Simulation summary

[HSE06 + a hydrogenic model with r2SCAN's band mass] ZnO, zirconium substitutional on zinc (ZrZn) (remark: less sure for a partly filled d or f shell; the host's gap may be too narrow): (+/2+) CTL above the VBM = 2.41 eV, (+/2+) CTL below the CBM = 0.13 eV, (0/+) CTL above the VBM = 2.51 eV, (0/+) CTL below the CBM = 0.03 eV
[PBEsol (partly with r2SCAN force constants) + T-matrix and Boltzmann transport] GaInZnO4 in R3m, aluminum substitutional on zinc (AlZn), ordered model, charge +1, no free-carrier scattering, 1e20 defects/cm³, averaged over directions (remark: the same calculation in r2SCAN missed its lab check on dopants that give free carriers; the defect's scattering is probably a little low; the real, disordered material conducts heat much less well): lattice thermal conductivity at 300 K with a boundary scattering length of 20 nm = 5.00 W m-1 K-1, lattice thermal conductivity at 300 K with a boundary scattering length of 100 nm = 8.75 W m-1 K-1, lattice thermal conductivity at 300 K with a boundary scattering length of 1000 nm = 15.0 W m-1 K-1
[r2SCAN] O at the asymmetric 33.6° grain boundary (-2 -13 5)/(-3 -3 2) (Σ33) in bcc Mo, lowest arrangement found, 2.86 solute atoms per nm²: minimum O-Mo distance = 2.07 Å, average Bader charge of the oxygen solutes = -1.23 e, mean Voronoi cell volume of solute O = 11.3 Å³
[r2SCAN] interstitial O in amorphous In-Ga oxide (In:Ga = 1:2), charge 0, as a peroxide ion, with O bonded to Ga at 1.95 Å, In at 2.20 Å, and O bonded to Ga at 2.02 Å, In at 2.17 Å (remark: a learned potential made the glass): r(O–O) = 1.478 Å, highest harmonic wavenumber of the defect with the host atoms frozen = 885 cm-1, mean QTAIM charge of those O atoms = -0.70 e
[LC-ωPBE-D3(BJ)/SMD//B3LYP-D4 with no outer waters and a literature proton hydration energy] acid ionization [TiCl3(OH)(H2O)2](aq) ⇌ H⁺(aq) + [TiOCl3(H2O)2]⁻(aq) (remark: the same calculation in ωB97M-V/SMD missed its lab check; the method's mean absolute error on like measurements is 4.1 log units): pKa (25 °C) = -2.6
[r2SCAN] Ge in Fd-3m, under a constant hydrostatic pressure of 8 GPa, in tension along [100], other stresses relaxed, stress and strain counted from the hydrostatic state: volume strain εV in tension at ε = 15% = 6.7 %, volume strain εV in tension at ε = 17.5% = 7.8 %, volume strain εV in tension at ε = 20% = 8.9 %
[CCSD(T)//ωB97X-D3(BJ)] gas-phase dissociative electron attachment e⁻ + SiH2Et2 → SiH2Et⁻ + C2H5 (remark: not checked against measurements): 0 K thermochemical threshold energy = 2.42 eV
[HSE06] As2Se3 in C2/m, interstitial silicon atom (Si_i) (remark: a lower state may be missing; this method missed its lab check): (0/2+) CTL above the VBM = 0.78 eV, (0/2+) CTL below the CBM = 0.24 eV
[r2SCAN + dilute-defect thermodynamics] AlMo3 in Pm-3n, vacant molybdenum site (VMo) (remark: this method missed its lab check on diffusion in compounds): apparent defect formation energy at 300 °C, stoichiometric composition = 3.27 eV, apparent activation energy of defect formation at 300 °C for a 0.2 at.% Al excess = 2.93 eV, apparent activation energy of defect formation at 300 °C for a 0.2 at.% Mo excess = 3.61 eV
[r2SCAN-D4//PBE0-D3(BJ)] gas-phase reaction Sn(NMe2)4 + HF → SnF(NMe2)3 + HNMe2 (remark: not checked against measurements): molar enthalpy of reaction, Δ_rH_m, at 298 K = -73.6 kJ mol⁻¹
[DD-RSH-CAM] alpha-quartz SiO2 in P3221, Fe on Si's site (remark: the carriers may be the host's own; a charge may not be stable; this method missed its lab check): maximum stable charge state = 2 e
[r2SCAN-D4//ωB97X-D3(BJ)] gas-phase electron-impact dissociative ionization e + SnClBr → SnBr⁺ + Cl + 2e (remark: not checked against measurements): 0 K thermochemical threshold energy = 11.09 eV
[r2SCAN + Boltzmann transport] IrLi in P-6m2 (remark: this method missed its lab check): electron mean free path λ along a at 295 K, from the ρλ product and the phonon-limited resistivity = 8.38 nm, phonon-limited electron mean free path at 295 K along the c axis, calculated as ρλ divided by the phonon-limited resistivity = 5.66 nm, current-weighted average electronic mean free path in the a direction at 295 K = 9.13 nm, current-weighted electron mean free path along the c axis at 295 K = 8.86 nm
[r2SCAN+rVV10] pyrrole adsorbed on Si0.5Ge0.5(100)-(2×1), with one H on each dimer atom, coverage 0.82 per nm², intact (remark: one random arrangement of the alloy): surface deformation energy = 0.01 eV, deformation energy of the adsorbate = 0.00 eV, interaction energy of the strained adsorbate and surface in the distortion/interaction analysis = -0.33 eV, nonlocal dispersion component of E_ads = -0.21 eV
[r2SCAN-D4//ωB97X-D3(BJ)] the gas-phase ion-pair formation e⁻ + SnCl3(NEtMe) → SnCl2(NEtMe)⁺ + Cl⁻ + e⁻ (remark: not checked against measurements): 0 K thermochemical threshold energy = 7.57 eV
[LDA on r2SCAN+rVV10 geometries] unsupported 6-cation-layer Hf0.5Zr0.5O2 (010) slab cleaved from the monoclinic P21/c phase, Hf and Zr in alternate planes, with 2 × (O replaced by 2 F) on each face per 27 Å² cell (remark: not checked against measurements): E_surf (mean of both faces, relative to the crystal and free HF and H2O at 0 K) = -1.13 J/m2, E − E_ref (ref.: bulk monoclinic P21/c with isolated HF and H2O at 0 K) = -313.5 meV per cation, E(products) − E(reactants) per O replaced by 2 F when the clean slab reacts with HF and liberates H2O = -2.306 eV, unsigned vacuum potential jump ΔV_vac between opposite faces = 0.00 eV
[r2SCAN] amorphous multicomponent oxide with In, Ga and Zn cations in a mole ratio of 1:4:1, O atom (of a hydroxyl; neighbours Ga at 1.94 Å (which has 5 O), In at 2.09 Å (5 O); H at 0.987 Å; 0.99 Å from the defect) at interstitial H (charge +1; as a hydroxyl; nearest metals Ga at 2.4 Å, Ga at 2.6 Å, In at 2.6 Å, Ga at 2.8 Å and Ga at 2.9 Å) (remark: such values missed their lab check; a learned potential made the glass; includes a lasting rearrangement of the glass): C_Q(¹⁷O) = 6.66 MHz, electric-field-gradient (EFG) asymmetry η = 0.29
[PBEsol on r2SCAN+rVV10 geometries] a free-standing (112) film of 4 cation layers cut from tetragonal (P42/nmc) ZrO2, indexed on a 3.6 × 3.6 × 5.2 Å cell, bare (remark: not checked against measurements): bulk energy of the parent phase with respect to monoclinic P21/c bulk = 78.7 meV per cation
[transition-state theory on optB88-vdW//r2SCAN+rVV10 (no better than guessing on published processes)] bare W(110) versus amorphous Si3N4 with 4.3 NH2 and 4.3 NH per nm², initial uptake of MoCl5 after the inhibitor hexafluoroacetylacetone (enol) (100 Pa; a full layer wherever it stays), precursor at 10 Pa (remark: r2SCAN+rVV10 missed its lab check on sticking probabilities; first steps on ideal surfaces, not a film's selectivity; one patch of a glass that a learned potential made; the slab has a lower form; this approach missed its lab check on selectivity; uptake on Si3N4 is rough; uptake on W(110) may be too high): lg of the substrate-to-substrate uptake rate ratio, W(110) divided by Si3N4, T = 250 °C = 11.0
[r2SCAN] Nb5Te4 in I4/m, r2SCAN structure: areal ballistic conductance for transport normal to the (001) plane = 0.402 ×10¹⁵ S/m², areal ballistic conductance for transport normal to the (100) plane = 0.272 ×10¹⁵ S/m², areal ballistic conductance for transport normal to the (110) plane = 0.273 ×10¹⁵ S/m², areal ballistic conductance for transport normal to the (101) plane = 0.387 ×10¹⁵ S/m², areal ballistic conductance for transport normal to the (111) plane = 0.375 ×10¹⁵ S/m²
[optB88-vdW//rev-vdW-DF2] SiH2 adsorbed on Si-terminated MnP-type RhSi(011) (axes b < a < c) (remark: the same calculation in rev-vdW-DF2 missed its lab check): formation energy w.r.t. SiH4(g) + H2(g) = -0.86 eV
[PBEsol (partly with r2SCAN force constants) + T-matrix and Boltzmann transport] monoclinic Ga2O3, lithium substitutional on gallium (LiGa), tetrahedral Ga site, charge -2, no free-carrier scattering, 1e20 defects/cm³, averaged over directions (remark: the same calculation in r2SCAN missed its lab check on dopants that give free carriers; the defect's scattering is probably a little low; the change in the bonds probably reaches beyond the atoms calculated): κ_lat at 300 K with the defect modeled as a pure force-constant perturbation = 14.5 W m-1 K-1
[r2SCAN + T-matrix and Boltzmann transport] β-Si3N4 in P63/m, selenium substitutional on nitrogen (SeN), 2c (on the threefold axis) N site, charge +1, no free-carrier scattering, 1e20 defects/cm³, averaged over directions (remark: this method missed its lab check on dopants that give free carriers; the defect's scattering is probably a little low; this method makes the pure crystal's conductivity far too high): κ_lat at 300 K with the defect modeled as a pure force-constant perturbation = 131 W m-1 K-1
[optB88-vdW//r2SCAN+rVV10] clean Ru(0001), bis(ethylcyclopentadienyl)ruthenium adsorbed on a full inhibitor layer of 1,2,4-triazole (bound by triazole → C2H3N3*; 3.8 per nm²), less one molecule per cell,, 1.57 nm² cell (remark: not checked against measurements): molecular adsorption energy, E(surface + molecule) − E(surface) − E(molecule) = -1.21 eV
[r2SCAN] In-doped wurtzite GaN with In on 8.33% of cation sites, (0001) film at 0% biaxial strain, one quasi-random Ga44In4N48 cell (remark: not checked against measurements): basal-plane static dielectric constant at fixed strain = 9.89, clamped static relative permittivity along the c axis = 10.97
[r2SCAN] Si, substitutional yttrium impurity (YSi), charge -1, Y relaxed off the site: Y displacement from the ideal lattice site = 0.84 Å
[ωB97M-V//ωB97X-D3(BJ)] gas-phase reaction RuCp2 + C6H5OH → Ru(OC6H5)Cp + CpH, second reactant: a molecular model of a phenolic hydroxyl; surface modeled: an oxidised carbon mask, or a resist: κ_Eck at 100 °C for the highest-lying TS = 1, κ_Eck at 200 °C for the highest-lying TS = 1, κ_Eck at 300 °C for the highest-lying TS = 1, κ_Eck at 400 °C for the highest-lying TS = 1
[r2SCAN] amorphous In-Ga-Zn oxide (In:Ga:Zn = 1:3:6), Zn atom (neighbours O at 1.85, 1.90 and 1.93 Å; nearest metal Ga at 3.18 Å; 2.32 Å from the defect) at an O vacancy (charge +2; the missing O was bonded to 1 In and 2 Zn; nearest metals In at 2.1 Å, Zn at 2.3 Å, Zn at 3.0 Å, Ga at 3.3 Å and Zn at 3.4 Å) (remark: not checked against measurements; a learned potential made the glass; without the cell's charged background, about 0.2 eV higher per unit of positive charge; with the core hole its sign may differ): Zn 1s binding energy shift without final-state effects, relative to the Zn average in the defect-free film = 0.71 eV, initial-state contribution to the Zn 1s binding energy shift, referenced to the same atom with no defect present = 1.14 eV
[r2SCAN+rVV10] single Sn atom on suspended single-layer 1T-TiS2 with one V_S in the top face, where it lands from above (remark: the spin state depends on the k-mesh): Hirshfeld-partitioned spin magnetization on Sn = 0.09 Bohr magnetons, M_tot = 1.17 Bohr magnetons
[r2SCAN] the Al adatom on Al-terminated C2/m CuAl(11-1), top atoms shifted to the lowest form found in the cut's own cell, cell with β = 125° (remark: not checked against measurements; another, rearranged cut of this plane is lower; this form of the face wouldn't be stable in equilibrium): Vineyard hopping prefactor ν, [1-10] direction = 7.7 THz, absolute value of the imaginary vibrational frequency at the transition state, along [1-10] = 1.5 THz
[LC-ωPBE-D3(BJ)/SMD//B3LYP-D4 with no outer waters] reaction [SnF2(OH)2(H2O)2] + HF ⇌ [SnF3(OH)(H2O)2] + H2O in aqueous solution (remark: not checked against measurements, and ωB97M-V/SMD's mean absolute error on binding constants is 8.1 log units): log K at 25 °C = 6.5
[HSE06 on r2SCAN geometries] amorphous In-Ga-Zn oxide (In:Ga:Zn = 4:2:3), O atom (bonded to 2 In, 1 Ga and 1 Zn; 3.68 Å from the defect) at interstitial H (charge -1; as H on metal; nearest metals Zn at 1.6 Å, In at 1.9 Å, In at 2.4 Å, In at 3.1 Å and In at 3.2 Å) (remark: such values missed their lab check; a learned potential made the glass; usually not the lowest form at this charge; includes a lasting rearrangement of the glass): C_Q(¹⁷O) = -1.87 MHz